First-principles data

rhombohedral lithium silver boride (Li$_{3}$Ag$_{2}$B$_{2}$) (space group R$\bar{3}$m) / r²SCAN+rVV10 / formation energy -0.1 eV/atom
Ba2NH (space group R-3m) / HSE06 hybrid DFT / formation energy -0.5 eV/atom
BaZnBi2 (space group I4/mmm) / r²SCAN+rVV10 / formation energy -0.6 eV/atom
monoclinic AgH$_{3}$F$_{4}$ (space group C2/m) / r²SCAN+D4 / formation energy -1.5 eV/atom
tetragonal Li-Ti-Nb-In compound LiTiNb$_{2}$In$_{2}$ (space group P4mm) / r2SCAN meta-GGA / formation energy -0.2 eV/atom
orthorhombic CuLiGeS$_{3}$ (space group Cmc2$_{1}$) / r2SCAN meta-GGA / formation energy -0.7 eV/atom
rhombohedral barium titanium tin oxide (Ba$_{7}$TiSn$_{6}$O$_{21}$) (space group R$\bar{3}$) / HSE06 hybrid DFT / formation energy -2.4 eV/atom
orthorhombic Ca-Pd-Be compound Ca$_{2}$Pd$_{2}$Be (space group Immm) / r2SCAN meta-GGA / formation energy -0.6 eV/atom
orthorhombic Tl$_{3}$OBr (space group Pnma), NSP calculation / r²SCAN+rVV10 / formation energy -0.6 eV/atom
rhombohedral zirconium vanadium hydride (ZrV$_{2}$H$_{3}$) (space group R3m) / r2SCAN meta-GGA / formation energy -0.3 eV/atom
trigonal calcium nitride (Ca$_{3}$N) (space group P$\bar{3}$m1) / BEEF-vdW / formation energy -0.5 eV/atom
cubic barium palladium germanide (BaPdGe) (space group P2$_{1}$3) / r²SCAN+rVV10 / formation energy -0.8 eV/atom
tetragonal barium copper telluride (BaCu$_{3}$Te$_{3}$) (space group P4/nmm) / r2SCAN meta-GGA / formation energy -0.5 eV/atom
rhombohedral cadmium zirconate (space group R$\bar{3}$) / r²SCAN+rVV10 / formation energy -2.8 eV/atom
trigonal PtZnTeO$_{6}$ (space group P321) / r2SCAN meta-GGA / formation energy -1.1 eV/atom
monoclinic lithium beryllium palladium bromide (LiBePdBr$_{5}$) (space group Pm) / r²SCAN+rVV10 / formation energy -1.0 eV/atom
Ba3O2(O2) (space group Imm2) / r2SCAN meta-GGA / formation energy -2.5 eV/atom
orthorhombic Na-Sr-Sn compound NaSr$_{2}$Sn$_{3}$ (space group Cmcm) / r²SCAN+rVV10 / formation energy -0.6 eV/atom
orthorhombic rhenium aluminum silicide (ReAlSi) (space group Imm2) / r²SCAN+rVV10 / formation energy -0.5 eV/atom
monoclinic titanium tin oxide (TiSnO$_{4}$) (space group P2/c) / DFT (PBEsol) / formation energy -2.4 eV/atom
BaRuBH (space group P4/nmm) / r2SCAN meta-GGA / formation energy -0.4 eV/atom
rhombohedral Ti$_{2}$CdSi$_{2}$N$_{5}$ (space group R$\bar{3}$m) / r²SCAN+rVV10 / formation energy -1.4 eV/atom
AuBaLiSb₂ (space group P4/nmm) / r2SCAN meta-GGA / formation energy -0.8 eV/atom
rhombohedral barium cyanamide (space group R3m) / r2SCAN meta-GGA / formation energy -0.9 eV/atom [experiment: BaCN2 (phase not stated): formation enthalpy = -63.6 kcal/mol (298 K)]